Computed values

1. HfN5Ti4 (space group #12), substitutional C impurity at the N site (next to 2 Hf and 4 Ti), 1 in 15: GGA-PBE density of states within about 0.4 eV of the Fermi level 0.398 states/eV per atom
2. AsB2InP2 (space group #119), neutral P-site vacancy, 30-atom cell: GGA-PBE density of states within about 0.4 eV of the Fermi level 0.179 states/eV per atom
3. Mo, neutral N in an interstitial position, 32-atom cell: GGA-PBEsol density of states within about 0.4 eV of the Fermi level 0.690 states/eV per atom
4. Al2Ga2PtZn (space group #160), neutral Pt antisite on the Zn site, 24-atom cell: GGA-PBEsol density of states within about 0.4 eV of the Fermi level 0.329 states/eV per atom
5. Co2Pd (space group #164): LDA density of states within about 0.4 eV of the Fermi level 1.065 states/eV per atom, spin polarisation near the Fermi level -44.49 %, largest spin moment on one atom 1.668 μB
6. AlNbRu2 (space group #225), substitutional Ta impurity at the Nb site, 1 in 8: GGA-PBEsol density of states within about 0.4 eV of the Fermi level 0.120 states/eV per atom
7. LaPb2Sn (space group #123): revPBE density of states within about 0.4 eV of the Fermi level 0.623 states/eV per atom
8. rutile O2Os, neutral Os-site vacancy, 24-atom cell: LDA density of states within about 0.4 eV of the Fermi level 0.613 states/eV per atom
9. D03-ordered AlFe3: GGA-PBE density of states within about 0.4 eV of the Fermi level 0.964 states/eV per atom, spin polarisation near the Fermi level -33.81 %, largest spin moment on one atom 2.397 μB; vs measured: ordered moment = 1.46 μB (D03, for Fe, 298 K, A site, neutron diffraction)
10. B2Mn (space group #191), neutral H in an interstitial position, 24-atom cell: LDA density of states within about 0.4 eV of the Fermi level 0.359 states/eV per atom, spin polarisation near the Fermi level 5.36 %, net spin moment of the cell 0.131 μB, largest spin moment on one atom 2.000 μB
11. NbZrCN (space group P4/mmm): GGA-PBEsol density of states within about 0.4 eV of the Fermi level 0.361 states/eV per atom
12. CoNiSi4 (space group #166), neutral Ni antisite on the Si site (4-fold site), 24-atom cell: GGA-PBE density of states within about 0.4 eV of the Fermi level 0.384 states/eV per atom
13. BaCu (space group #194), substitutional Pd impurity at the Cu site (site 2 of 2), 25% Pd: GGA-PBE (remark: doubtful: the average over energy may be far from the value at the Fermi level itself, and can even change the other way) density of states within about 0.4 eV of the Fermi level 0.753 states/eV per atom
14. Cu, Al on a lattice site, 1 in 27: LDA (remark: doubtful) density of states within about 0.4 eV of the Fermi level 0.332 states/eV per atom
15. LaP2Ru2 (space group #139), substitutional Sr impurity at the La site, 1 in 5: GGA-PBE density of states within about 0.4 eV of the Fermi level 0.488 states/eV per atom
16. B4MoNb (space group #191): LDA density of states within about 0.4 eV of the Fermi level 0.383 states/eV per atom
17. IrPt3Si4 (space group #6): r²SCAN+rVV10 density of states within about 0.4 eV of the Fermi level 0.212 states/eV per atom
18. hexagonal B2Ti, neutral O in an interstitial position, 24-atom cell: MS2 density of states within about 0.4 eV of the Fermi level 0.182 states/eV per atom
19. CdMg2 (space group #63): PBE+D3(BJ) (remark: doubtful) density of states within about 0.4 eV of the Fermi level 0.284 states/eV per atom
20. MoS3SeTa (space group #156), substitutional As impurity at the S site (site 3 of 3), 8.33% As: vdW-DF-cx (remark: doubtful: the average over energy may be far from the value at the Fermi level itself, and can even change the other way) density of states within about 0.4 eV of the Fermi level 0.386 states/eV per atom
21. C3HfNbTi (space group #156), substitutional Zr impurity at the Hf site, 25% Zr: GGA-PBEsol density of states within about 0.4 eV of the Fermi level 0.267 states/eV per atom
22. CaMnSi (space group #129), neutral Mn antisite on the Si site, 24-atom cell: GGA-PBEsol (remark: doubtful) density of states within about 0.4 eV of the Fermi level 0.819 states/eV per atom, spin polarisation near the Fermi level -18.42 %, net spin moment of the cell 12.02 μB, largest spin moment on one atom 1.840 μB
23. L10 FePt (space group #123), substitutional Au impurity at the Pt site, under +1.6% of biaxial strain in the (001) plane, 25% Au: revPBE density of states within about 0.4 eV of the Fermi level 0.776 states/eV per atom, spin polarisation near the Fermi level -58.44 %, net spin moment of the cell 13.29 μB, largest spin moment on one atom 2.975 μB
24. AlGa3Hf8Zr4 (space group #42): LDA density of states within about 0.4 eV of the Fermi level 0.907 states/eV per atom